Calculated properties

Task: estimate the r2SCAN+U result for Sr2NiTeO6 (Fm-3m).
Answer: modulus of the oxygen nuclear quadrupole coupling e²Qq/h 7.45 MHz and highest ν_NQR(O) 2.24 MHz

Task: estimate the r2SCAN result for 3R-LaCuO2.
Answer: modulus of the copper nuclear quadrupole coupling e²Qq/h 50.7 MHz, highest ν_NQR(Cu) 25.4 MHz, O-site V_zz 5.20 ×10²¹ V/m², quadrupole asymmetry parameter for oxygen 0.00, modulus of the oxygen nuclear quadrupole coupling e²Qq/h 3.22 MHz and highest ν_NQR(O) 0.965 MHz

Q: What does r2SCAN+U give for ZnIn2CrO6 (P1)?
A: The modulus of the chromium nuclear quadrupole coupling e²Qq/h is 26.9 MHz and the highest ν_NQR(Cr) is 14.0 MHz.

Task: estimate the r2SCAN result for Ba5Ga2Al3Ge (P-6m2).
Answer: modulus of the aluminum nuclear quadrupole coupling e²Qq/h 3.56 MHz and highest ν_NQR(Al) 1.01 MHz

Q: What does r2SCAN+U+rVV10 give for cesium cobalt trichloride (P63/mmc)?
A: The modulus of the cobalt nuclear quadrupole coupling e²Qq/h is 86.5 MHz, the highest ν_NQR(Co) is 18.5 MHz, the Cl-site V_zz is -8.05 ×10²¹ V/m², the quadrupole asymmetry parameter for chlorine is 0.40, the modulus of the chlorine nuclear quadrupole coupling e²Qq/h is 15.9 MHz and the highest ν_NQR(Cl) is 8.16 MHz.

Q: What does r2SCAN give for barite-type CaSO4 (Pnma)?
A: The modulus of the sulfur nuclear quadrupole coupling e²Qq/h is 0.652 MHz and the highest ν_NQR(S) is 0.329 MHz.

Task: estimate the r2SCAN+rVV10 result for Co2SbTe2 (P63/mmc).
Answer: modulus of the antimony nuclear quadrupole coupling e²Qq/h 214 MHz, highest ν_NQR(Sb) 64.3 MHz, Te-site V_zz -4.62 ×10²¹ V/m² and quadrupole asymmetry parameter for tellurium 0.00

Q: What does r2SCAN give for Ta2NbO6 (P42/mnm)?
A: The modulus of the niobium nuclear quadrupole coupling e²Qq/h is 86.7 MHz and the highest ν_NQR(Nb) is 13.8 MHz.

Task: estimate the r2SCAN result for Ti2Ni2IrPdAl2 (P-4m2).
Answer: modulus of the palladium nuclear quadrupole coupling e²Qq/h 8.60 MHz, highest ν_NQR(Pd) 2.46 MHz, Al-site V_zz 0.34 ×10²¹ V/m², quadrupole asymmetry parameter for aluminum 0.92, modulus of the aluminum nuclear quadrupole coupling e²Qq/h 1.20 MHz and highest ν_NQR(Al) 0.322 MHz

Task: estimate the r2SCAN result for ScRuAl (Imma).
Answer: modulus of the ruthenium nuclear quadrupole coupling e²Qq/h 154 MHz, highest ν_NQR(Ru) 45.1 MHz, Al-site V_zz 3.19 ×10²¹ V/m², quadrupole asymmetry parameter for aluminum 0.91, modulus of the aluminum nuclear quadrupole coupling e²Qq/h 11.3 MHz and highest ν_NQR(Al) 3.03 MHz

Q: What does r2SCAN give for Sm3NiAlS7 (P63)?
A: The modulus of the aluminum nuclear quadrupole coupling e²Qq/h is 0.604 MHz and the highest ν_NQR(Al) is 0.181 MHz.

Task: estimate the r2SCAN+U result for KV(SO4)2 (R-3).
Answer: modulus of the vanadium nuclear quadrupole coupling e²Qq/h 9.37 MHz, highest ν_NQR(V) 2.01 MHz, S-site V_zz -3.13 ×10²¹ V/m², quadrupole asymmetry parameter for sulfur 0.00, modulus of the sulfur nuclear quadrupole coupling e²Qq/h 5.25 MHz and highest ν_NQR(S) 2.63 MHz

Q: What does r2SCAN+U+rVV10 give for Ge2VI6 (C2/m)?
A: The modulus of the vanadium nuclear quadrupole coupling e²Qq/h is 0.439 MHz and the highest ν_NQR(V) is 0.091 MHz.

Q: What does r2SCAN+rVV10 give for C9H10ClCuNO3P (P-1)?
A: The modulus of the chlorine nuclear quadrupole coupling e²Qq/h is 9.34 MHz and the highest ν_NQR(Cl) is 4.79 MHz.

Q: What does r2SCAN give for PdCuGa5 (C2/c)?
A: The modulus of the copper nuclear quadrupole coupling e²Qq/h is 10.0 MHz and the highest ν_NQR(Cu) is 5.13 MHz.

Q: What does r2SCAN give for CaLaPd2Zn2 (P-3m1)?
A: The modulus of the lanthanum nuclear quadrupole coupling e²Qq/h is 21.6 MHz, the highest ν_NQR(La) is 4.63 MHz, the Pd-site V_zz is 7.60 ×10²¹ V/m², the quadrupole asymmetry parameter for palladium is 0.00, the modulus of the palladium nuclear quadrupole coupling e²Qq/h is 121 MHz and the highest ν_NQR(Pd) is 36.4 MHz.

Q: What does r2SCAN give for Ir2ZnIn2 (C2/c)?
A: The modulus of the indium nuclear quadrupole coupling e²Qq/h is 276 MHz and the highest ν_NQR(In) is 45.0 MHz.

Q: What does r2SCAN give for Pt2GaGe (Pmmn)?
A: The modulus of the germanium nuclear quadrupole coupling e²Qq/h is 12.5 MHz and the highest ν_NQR(Ge) is 2.03 MHz.

Task: estimate the r2SCAN+U+rVV10 result for MgInVCl6 (C2).
Answer: modulus of the indium nuclear quadrupole coupling e²Qq/h 39.7 MHz, highest ν_NQR(In) 6.58 MHz, V-site V_zz 6.33 ×10²¹ V/m², quadrupole asymmetry parameter for vanadium 0.90, modulus of the vanadium nuclear quadrupole coupling e²Qq/h 7.96 MHz and highest ν_NQR(V) 1.56 MHz

Q: What does r2SCAN give for MoNi2Rh6 (C2/m)?
A: The modulus of the nickel nuclear quadrupole coupling e²Qq/h is 1.18 MHz and the highest ν_NQR(Ni) is 0.668 MHz.

Q: What does r2SCAN give for Gd3Mg2Au3Al (Amm2)?
A: The modulus of the aluminum nuclear quadrupole coupling e²Qq/h is 1.57 MHz and the highest ν_NQR(Al) is 0.470 MHz.

Q: What does r2SCAN give for ScMgRuPd (P4mm)?
A: The modulus of the magnesium nuclear quadrupole coupling e²Qq/h is 0.918 MHz, the highest ν_NQR(Mg) is 0.276 MHz, the Ru-site V_zz is 4.75 ×10²¹ V/m², the quadrupole asymmetry parameter for ruthenium is 0.00, the modulus of the ruthenium nuclear quadrupole coupling e²Qq/h is 52.8 MHz and the highest ν_NQR(Ru) is 15.8 MHz.

Q: What does r2SCAN+rVV10 give for Cs2BeZrSe4 (Fddd)?
A: The modulus of the beryllium nuclear quadrupole coupling e²Qq/h is 0.097 MHz, the highest ν_NQR(Be) is 0.049 MHz, the Zr-site V_zz is -5.29 ×10²¹ V/m², the quadrupole asymmetry parameter for zirconium is 0.19, the modulus of the zirconium nuclear quadrupole coupling e²Qq/h is 22.5 MHz and the highest ν_NQR(Zr) is 6.71 MHz.

Q: What does r2SCAN give for Ti2MnIr2ZnAl2 (P-4m2)?
A: The modulus of the manganese nuclear quadrupole coupling e²Qq/h is 7.87 MHz, the highest ν_NQR(Mn) is 2.36 MHz, the Zn-site V_zz is 0.47 ×10²¹ V/m², the quadrupole asymmetry parameter for zinc is 0.00, the modulus of the zinc nuclear quadrupole coupling e²Qq/h is 1.40 MHz and the highest ν_NQR(Zn) is 0.419 MHz.